Calculated properties

At the r2SCAN+U level, Eu2Co(SO4)2(TeO3)2 (P-1) shows a density of states at the Fermi energy including spin-orbit interaction of 0.34 per eV per atom.